the aqueous cleavage of the Ge-O bond of Ge(OH)3-OSiH3 (a cluster model of SiGe's oxide) by H3PO4, 6 further explicit waters, etchant at 1 mol/L, associative path
functional: ωB97M-V/C-PCM//B3LYP-D4
remark: this method missed its lab check
Gibbs energy change ΔG for forming the prereaction complex from the separated reactants at 25 °C: 30.2 kJ mol⁻¹
free energy of the Ge–O bond-forming transition state TS1 relative to the isolated reactants at 25 °C: 52.6 kJ mol⁻¹
ΔG for forming the first intermediate, an adduct, from the separate reactants at 25 °C: 28.4 kJ mol⁻¹
Gibbs free energy of the second transition state (H transfer) relative to the separated reactants at 25 °C: 55.6 kJ mol⁻¹
Gibbs free energy change from the separated reactants to the second intermediate, an adduct, at 25 °C: 49.2 kJ mol⁻¹
ΔG‡ for Ge-O bond cleavage via TS3 measured from the separated reactants at 25 °C: 63.4 kJ mol⁻¹

the aqueous cleavage of the Si-N bond of Si(OH)3-NHSi(OH)3 (a cluster model of silicon nitride) by OH⁻ with N(CH3)4⁺, 3 further explicit waters, etchant at 1 mol/L, its parts already together, associative path
functional: LC-ωPBE-D3(BJ)/SMD//B3LYP-D4
remark: this method missed its lab check
Gibbs energy change ΔG for forming the prereaction complex from the separated reactants at 25 °C: -26.9 kJ mol⁻¹
ΔG‡(TS1) vs. separated reactants (Si–O formation + H transfer, 25 °C): 14.3 kJ mol⁻¹
ΔG for forming the first intermediate, an adduct, from the separate reactants at 25 °C: 5.7 kJ mol⁻¹
Gibbs free energy of the second transition state (H transfer) relative to the separated reactants at 25 °C: 26.5 kJ mol⁻¹
Gibbs free energy change from the separated reactants to the second intermediate, an adduct, at 25 °C: -23.8 kJ mol⁻¹
ΔG‡ for Si-N bond cleavage via TS3 measured from the separated reactants at 25 °C: -14.4 kJ mol⁻¹

aqueous Ge-O scission with H$_2$O$_2$ as the etching species (no O-O cleavage, GeH(SiH$_3$)$_2$-OH cluster for SiGe), direct reaction in 1 M etchant without forming an adduct, 3 extra explicit solvent waters
functional: LC-ωPBE-D3(BJ)/SMD//B3LYP-D4
remark: this method missed its lab check
Gibbs energy change ΔG for forming the prereaction complex from the separated reactants at 25 °C: 25.2 kJ mol⁻¹
Gibbs free energy of the transition state (Ge–O formation, Ge–O cleavage and 4 H transfers) relative to the separated reactants at 25 °C: 86.8 kJ mol⁻¹
ΔG of the product complex vs. separated reactants (25 °C): 21.3 kJ mol⁻¹

NH$_2$O⁻ attack in aqueous solution that breaks the Si–Si bond of SiH$_2$-Si on a (100)-type edge of a ten-atom silicon cage passivated with hydrogen, 1 M etchant, 3 more waters treated explicitly, associative channel
functional: PBE0-D3(BJ)/SMD//B3LYP-D4
remark: this method missed its lab check
Gibbs energy change ΔG for forming the prereaction complex from the separated reactants at 25 °C: 32.4 kJ mol⁻¹
free energy of the Si–O bond-forming transition state TS1 relative to the isolated reactants at 25 °C: 33.3 kJ mol⁻¹
ΔG for forming the first intermediate, an adduct, from the separate reactants at 25 °C: 5.4 kJ mol⁻¹
free energy of the Si–Si cleavage transition state TS2 at 25 °C relative to the reactants at infinite separation: 49.1 kJ mol⁻¹
second-intermediate free energy referenced to the free reactants (bond broken, entering group bonded to the centre, 25 °C): 14.5 kJ mol⁻¹
relative free energy ΔG of the bond-cleaved intermediate Int3 bearing a new group on the centre at 25 °C (separated reactants taken as zero): 56.0 kJ mol⁻¹